First-principles data

When the ligand transfer F* + SiHCl(CH3)2 → Cl* + SiHF(CH3)2, which hands Cl to the added Zn atom (originally bonded to 5 F) on ZnF2(110) with one added ZnF2 unit (periodic surface cell, 1.65 nm² in area) is calculated with RPBE//r²SCAN+rVV10 (remark: not checked against measurements), the adsorption energy of the unreacted molecule (negative = exothermic) is -0.47 eV, the reaction energy from the separated reactants to the adsorbed products, before desorption is -0.73 eV and the energy change of reaction at infinite separation of reactants and products, using the lowest-energy form of the surface found is -0.66 eV. We ran r²SCAN+rVV10 on Mg-doped wurtzite ZnS with Mg on 41.7% of cation sites (stress-free, one Zn28Mg20S48 SQS, homogeneous ferroelectric reversal along the path through the layered-hexagonal nonpolar reference) (remark: not checked against measurements) and found that its ΔE_sw (switching barrier) is 228.7 meV per formula unit and its energy offset of the reversed-polarization state from the starting state, without dopant migration is -0.1 meV per formula unit. We ran r²SCAN-D4/SMD//B3LYP-D4 with 12 explicit outer waters on the reaction of [Al(C2H4NO2)(H2O)4]²⁺ with C2H4NO2⁻ in water to give [Al(C2H4NO2)2(H2O)2]⁺ and 2 H2O (ligand, in any protonation state: glycinate) (remark: the same calculation in ωB97M-V/SMD missed its lab check; the method's mean absolute error on like measurements is 2.9 log units) and found that its log K for binding at 25 °C is 5.6. We ran optB88-vdW//rev-vdW-DF2 on Al(CH3CH(CH2)CH3)2(MeCp) adsorbed on Al-terminated D023-ZrAl3(110) (remark: the same calculation in rev-vdW-DF2 missed its lab check) and found that its ΔE_ads (negative for stable adsorption) is -1.42 eV and its ΔE_f (vs. Al(s), CH4(g), H2(g)) is 9.78 eV. When the elementary step RuH2(PF3)4* → RuH2(PF3)3* + PF3* over the Al termination of RuAl(100) in the presence of preadsorbed hydrogen (13.6 atoms/nm²) (slab area 1.61 × 10⁻¹⁴ cm² per cell) is calculated with harmonic transition-state theory on r²SCAN+rVV10//rev-vdW-DF2 (remark: the same calculation in rev-vdW-DF2 missed its lab check on clean surfaces' barriers; any barrier to entering the layer is left out; only an estimate, as no saddle converged; may be too fast, as any rise to the separated fragments isn't counted), the log10 of the reactive sticking coefficient at 300 °C, neglecting site blocking by the layer is 0.0. We ran ωB97X-D3(BJ) on the entrance-channel complex of the gas-phase MoO2Cl2 + CH3SH → MoO2(CH3S)Cl + HCl protolysis (multiplicity: singlet) and found that its r_Mo–Cl (bond cleaved in the reaction) is 2.33 Å, its Mayer bond order of the reaction's scissile Mo–Cl bond is 0.89, its r_H–S (bond cleaved in the reaction) is 1.34 Å, its Mayer bond order of the reaction's scissile H–S bond is 0.95, its Mo-S internuclear distance for the bond formed in going from reactants to products is 2.62 Å and its MBO(Mo–S) for the bond formed during the reaction is 0.54. We ran transition-state theory on HSE06-D3(BJ)//r²SCAN+rVV10 on the reaction O-H* + Si(OEt)4 → O-Si(OEt)3* + EtOH (first ligand exchange) on hydroxylated (0001) surface of α-Al2O3 with a bridging OH density of 15.3 nm⁻² (slab model with a 1.37 nm² lateral cell) (remark: r2SCAN+rVV10 missed its lab check on barriers; a lower path may exist) and found that its lg(k/s⁻¹), adsorbed state → TS, at 100 °C is 0.4, its lg(k/s⁻¹), adsorbed state → TS, at 200 °C is 3.0, its lg(k/s⁻¹), adsorbed state → TS, at 300 °C is 4.7 and its lg(k/s⁻¹), adsorbed state → TS, at 400 °C is 5.9. We ran RPBE//r²SCAN+rVV10 on the reaction O-H* + BCl3 + MeNH2 → O-BCl2* + MeNH2·HCl (first ligand exchange) on (101)-oriented alpha-cristobalite SiO2 with a silanol number of 4.9 OH/nm2 (all single silanols) (simulation box cross-sectional area: 1.63 nm2) (remark: not checked against measurements) and found that its co-adsorption energy of both molecules before reaction, negative if bound is -1.13 eV, its reaction energy from separated reactants to separated products is -0.72 eV, its reaction energy from isolated reactants to adsorbed products (before desorption) is -1.30 eV and its E_des of the gas-phase product is 0.58 eV. When migration of the complex of substitutional Si and a vacancy on Al sites along the Σ3 (111) symmetric tilt grain boundary about [1-10] in CsCl-structured IrAl is calculated with r²SCAN (remark: not checked against measurements), the diffusion barrier along [1-10] is 1.88 eV, the diffusion barrier along [11-2] is 1.88 eV, the minimum migration barrier over directions, relative to the bulk value is -0.75 eV and the migration barrier in the easiest direction minus the bulk's, plus the segregation energy is 0.02 eV. We ran transition-state theory with Eckart tunneling on r²SCAN-D4//ωB97X-D3(BJ) on the gas-phase protolysis MoBr4 + (CH3)3CNH2 → Mo((CH3)3CNH)Br3 + HBr (remark: the same calculation in ωB97M-V missed its lab check on rates) and found that its decadic logarithm of the reaction rate constant in cm³ per molecule per second at 100 °C in the high-pressure limit is -19.4, its decadic logarithm of the reaction rate constant in cm³ per molecule per second at 200 °C in the high-pressure limit is -18.4, its decadic logarithm of the reaction rate constant in cm³ per molecule per second at 300 °C in the high-pressure limit is -17.8 and its decadic logarithm of the reaction rate constant in cm³ per molecule per second at 400 °C in the high-pressure limit is -17.3. When zinc-blende-type GaN alloyed with Mg and Ge at cation fractions of 4.17% and 4.17%, respectively (fully relaxed, single Ga44Mg2Ge2N48 SQS) is calculated with r²SCAN+rVV10, the average Bader charge per Ga atom is 1.65 e, the average Bader charge per Ge atom is 2.06 e, the average Bader charge per Mg atom is 1.69 e and the average Bader charge per N atom is -1.67 e. When gaseous GaMe2F (name: fluorodimethylgallium) is calculated with binary-encounter-Bethe (BEB) theory on G0W0 levels//ωB97X-D3(BJ) (remark: not checked against measurements), the electron-impact total ionization cross section (TICS) at 12 eV is 0.145 Å², the electron-impact total ionization cross section (TICS) at 15 eV is 0.806 Å², the electron-impact total ionization cross section (TICS) at 20 eV is 3.08 Å², the electron-impact total ionization cross section (TICS) at 30 eV is 6.38 Å², the electron-impact total ionization cross section (TICS) at 50 eV is 9.37 Å² and the electron-impact total ionization cross section (TICS) at 70 eV is 10.2 Å².